Calculations on a (111) film of PdCd3 (about 7 Å thick, with Hg for the outermost Cd) with PBEsol (remark: doubtful) yield a near-Fermi-level density of states (DOS, window half-width ≈ 0.2 eV) of 0.383 states/eV per atom. With r2SCAN+D3(BJ), we obtain for hexagonal close-packed lanthanum a near-Fermi-level density of states (DOS, window half-width ≈ 0.2 eV) of 1.904 states/eV per atom and an average vF of 3.525 10⁵ m/s. With PBEsol, we obtain for the (100) surface plane of ThCr2Si2-type Pd2BaAs2 [I4/mmm, #139] (thickness t = 4.4 Å) a near-Fermi-level density of states (DOS, window half-width ≈ 0.2 eV) of 0.491 states/eV per atom. Calculations on the (110) surface plane of AlRu2Ta [P4/mmm, #123] (thickness t = 8.8 Å) with PBEsol yield a near-Fermi-level density of states (DOS, window half-width ≈ 0.2 eV) of 0.598 states/eV per atom.